Calculated properties

When the (010) face of ordered ZrSi₀.₅Ge₀.₅ (No. 31) (14.0 Å thin film) is calculated with r2SCAN, the work function is 2.58 eV. When a 2D form of ordered Cd₀.₅Hg₀.₅Br₂ (No. 12) (thickness of 2 layers) is calculated with PBE+D3(BJ) (remark: doubtful), the hole mass (harmonic mean over directions) is 0.950 m_e. When the (11-20) surface of HgSnNP (P3m1) (7.9 Å film) is calculated with PBE, the surface energy is 0.39 J/m2. We ran r2SCAN+D4 on a 2D form of ordered InSe₀.₅S₀.₅ (No. 160) (thickness of 2 layers) and found that its cleavage energy is 0.21 J/m2. We ran r2SCAN on a Teᵢ× center in Li₂Sr₂CTe (No. 31) (24-atom supercell) and found that its calculated widest gap near the Fermi level is 0.633 eV and its calculated gap between filled and empty levels is 0.633 eV. When GaAl4P5 (Imm2) is calculated with PBEsol, the formation energy is -0.54 eV/atom. When a V_W× center in TaWS₄ (No. 187) (24-atom supercell) is calculated with r2SCAN+D3(BJ), the mean outward shift of the defect site's first shell of neighbours is 0.055 Å and the largest shift of a host atom is 0.107 Å. When the (111) surface of diamond cubic Si (Fd-3m) (6.3 Å film, hydrogen-capped) is calculated with PBE, the ionization energy is 4.94 eV.